free-standing (101) slab of polar orthorhombic (Pca21) ZrO2 with 8 cation layers, polar axis c, with 2 H2O taken up on each face and 1 × (H⁺ taken off on the positive face and H⁺ added on the negative face) per 37 Å² cell
functional: one-shot HSE06 on r²SCAN+rVV10 orbitals and geometries
remark: not checked against measurements; the bare film is only metastable
reaction energy per cell of the bare film taking up H2O (negative when exothermic): -7.172 eV

free-standing (101) slab of polar orthorhombic (Pca21) HfO2 with 8 cation layers, polar axis c, with 1 × (O replaced by N on the positive face and O replaced by F on the negative face) per 36 Å² cell
functional: one-shot HSE06 on r²SCAN+rVV10 orbitals and geometries
remark: not checked against measurements; the bare film is only metastable
energy change from the bare film (per pair of charges put on the faces, taking up HF and NH3 and giving off H2O, negative if favorable): -0.601 eV
ionisation potential shift relative to the clean slab (measured from the bulk valence band maximum, averaged over the two faces): 0.45 eV